Crystal & Symmetry & Functional & Result \\
\hline
ordered PtSe0.25S0.75 & #115 & r2SCAN+D4 & density 10.34 g/cm³; energy above competing phases 17 meV/atom \\
CsCr2F6 & #22 & r2SCAN+U & density 3.52 g/cm³; energy above competing phases 61 meV/atom \\
ZnInGaS4 & #156 & r2SCAN+rVV10 & density 4.16 g/cm³; energy above competing phases 105 meV/atom; cohesive energy 3.57 eV/atom \\
UIrSi & #62 & DFT (r2SCAN) & density 14.00 g/cm³; energy above competing phases 14 meV/atom; cohesive energy 6.59 eV/atom; states at Fermi level 0.69 per eV per atom \\
La2SeS2 & #62 & DFT (r2SCAN) & density 5.33 g/cm³; energy above competing phases -9 meV/atom; cohesive energy 5.73 eV/atom \\
Sr2Ca2Al5 & #194 & DFT (r2SCAN) & density 2.65 g/cm³; energy above competing phases -4 meV/atom; cohesive energy 3.16 eV/atom; states at Fermi level 0.51 per eV per atom \\
AgI8Br & #5 & r2SCAN+rVV10 & density 5.24 g/cm³; energy above competing phases 11 meV/atom \\
SrCaGa3Al & P3m1 & DFT (r2SCAN) & density 4.36 g/cm³; energy above competing phases 35 meV/atom; cohesive energy 3.17 eV/atom; states at Fermi level 0.20 per eV per atom \\